First-principles data

Formula & Space group & Theory & ΔE vs. FCC [meV per atom] \\
\hline
hexagonal krypton (Kr) & P6_3/mmc & MACE-MPA-0+D3(BJ) (machine-learned potential) & 1.17 \\